Calculated properties

## ScTa2Ga4, (101) film, about 13 Å thick (on the ordered crystal's own axes), with In for the outermost Ga
rMS-RPBEl results
computed band gap: 0.00 eV

## MnP-type VS (110) surface, 6.9 Å thin film
r²SCAN results
γ_surf: 1.31 J/m²